Computed values

Mn2Ca2Si2C in I4/mmm
functional: r²SCAN+rVV10
plasma frequency: 1.77 eV
rms Fermi velocity: 2.50 ×10⁵ m/s
resistivity times mean free path: 42.5 ×10⁻¹⁶ Ω m²
lowest plasma frequency: 1.54 eV
highest plasma frequency: 1.88 eV
resistivity times mean free path along best axis: 40.0 ×10⁻¹⁶ Ω m²

Ca4LaGa5 in P4/mmm
functional: r2SCAN
plasma frequency: 5.03 eV
rms Fermi velocity: 7.05 ×10⁵ m/s
resistivity times mean free path: 14.5 ×10⁻¹⁶ Ω m²
lowest plasma frequency: 4.51 eV
highest plasma frequency: 5.27 eV
resistivity times mean free path along best axis: 13.4 ×10⁻¹⁶ Ω m²

CuZr2P in Amm2
functional: r2SCAN
plasma frequency: 3.91 eV
rms Fermi velocity: 4.35 ×10⁵ m/s
resistivity times mean free path: 14.0 ×10⁻¹⁶ Ω m²
lowest plasma frequency: 3.05 eV
highest plasma frequency: 4.91 eV
resistivity times mean free path along best axis: 8.76 ×10⁻¹⁶ Ω m²

Pt2Pd4Y2B in I4/mmm
functional: r2SCAN
plasma frequency: 3.24 eV
rms Fermi velocity: 3.70 ×10⁵ m/s
resistivity times mean free path: 19.7 ×10⁻¹⁶ Ω m²
lowest plasma frequency: 2.75 eV
highest plasma frequency: 3.46 eV
resistivity times mean free path along best axis: 17.4 ×10⁻¹⁶ Ω m²

IrZr2Hf in I-42m
functional: r2SCAN
plasma frequency: 1.96 eV
rms Fermi velocity: 1.75 ×10⁵ m/s
resistivity times mean free path: 24.3 ×10⁻¹⁶ Ω m²
lowest plasma frequency: 1.85 eV
highest plasma frequency: 2.16 eV
resistivity times mean free path along best axis: 20.5 ×10⁻¹⁶ Ω m²

GaInIr in Pnma
functional: r2SCAN
plasma frequency: 4.90 eV
rms Fermi velocity: 7.30 ×10⁵ m/s
resistivity times mean free path: 15.6 ×10⁻¹⁶ Ω m²
lowest plasma frequency: 4.17 eV
highest plasma frequency: 6.08 eV
resistivity times mean free path along best axis: 10.8 ×10⁻¹⁶ Ω m²

Bi2RhCa in P4/nmm
functional: r²SCAN+rVV10
plasma frequency: 5.88 eV
rms Fermi velocity: 8.73 ×10⁵ m/s
resistivity times mean free path: 14.8 ×10⁻¹⁶ Ω m²
lowest plasma frequency: 1.73 eV
highest plasma frequency: 7.10 eV
resistivity times mean free path along best axis: 10.5 ×10⁻¹⁶ Ω m²

Ga2Ni13 in P-1
functional: r2SCAN
plasma frequency: 4.76 eV
rms Fermi velocity: 3.08 ×10⁵ m/s
resistivity times mean free path: 9.87 ×10⁻¹⁶ Ω m²
lowest plasma frequency: 4.52 eV
highest plasma frequency: 4.95 eV
resistivity times mean free path along best axis: 8.63 ×10⁻¹⁶ Ω m²

CuAgSe4 in P2/c
functional: r2SCAN
plasma frequency: 0.81 eV
rms Fermi velocity: 2.35 ×10⁵ m/s
resistivity times mean free path: 193 ×10⁻¹⁶ Ω m²
lowest plasma frequency: 0.62 eV
highest plasma frequency: 0.94 eV
resistivity times mean free path along best axis: 146 ×10⁻¹⁶ Ω m²

Pt5NaGe2 in Immm
functional: r2SCAN
plasma frequency: 4.31 eV
rms Fermi velocity: 6.06 ×10⁵ m/s
resistivity times mean free path: 18.8 ×10⁻¹⁶ Ω m²
lowest plasma frequency: 3.67 eV
highest plasma frequency: 5.28 eV
resistivity times mean free path along best axis: 13.5 ×10⁻¹⁶ Ω m²

Cu4LaP2 in R-3m
functional: r2SCAN
plasma frequency: 3.84 eV
rms Fermi velocity: 7.21 ×10⁵ m/s
resistivity times mean free path: 24.7 ×10⁻¹⁶ Ω m²
lowest plasma frequency: 3.46 eV
highest plasma frequency: 4.51 eV
resistivity times mean free path along best axis: 18.6 ×10⁻¹⁶ Ω m²

Ga3AgY4 in P4/mmm
functional: r2SCAN
plasma frequency: 3.07 eV
rms Fermi velocity: 4.01 ×10⁵ m/s
resistivity times mean free path: 23.8 ×10⁻¹⁶ Ω m²
lowest plasma frequency: 2.94 eV
highest plasma frequency: 3.31 eV
resistivity times mean free path along best axis: 21.0 ×10⁻¹⁶ Ω m²

Al4Pd2YCa in Amm2
functional: r2SCAN
plasma frequency: 4.23 eV
rms Fermi velocity: 5.38 ×10⁵ m/s
resistivity times mean free path: 15.8 ×10⁻¹⁶ Ω m²
lowest plasma frequency: 3.82 eV
highest plasma frequency: 4.83 eV
resistivity times mean free path along best axis: 12.7 ×10⁻¹⁶ Ω m²

Ba6PSe2Cl3 in C2/m
functional: r²SCAN+rVV10
plasma frequency: 3.25 eV
rms Fermi velocity: 6.43 ×10⁵ m/s
resistivity times mean free path: 30.6 ×10⁻¹⁶ Ω m²
lowest plasma frequency: 3.15 eV
highest plasma frequency: 3.35 eV
resistivity times mean free path along best axis: 29.1 ×10⁻¹⁶ Ω m²

InAgHf in Cmcm
functional: r2SCAN
plasma frequency: 3.83 eV
rms Fermi velocity: 5.51 ×10⁵ m/s
resistivity times mean free path: 19.5 ×10⁻¹⁶ Ω m²
lowest plasma frequency: 2.66 eV
highest plasma frequency: 4.76 eV
resistivity times mean free path along best axis: 13.3 ×10⁻¹⁶ Ω m²

CeB2C2 in P4/mbm
functional: r2SCAN
plasma frequency: 3.24 eV
rms Fermi velocity: 3.40 ×10⁵ m/s
resistivity times mean free path: 19.4 ×10⁻¹⁶ Ω m²
lowest plasma frequency: 2.34 eV
highest plasma frequency: 3.61 eV
resistivity times mean free path along best axis: 17.1 ×10⁻¹⁶ Ω m²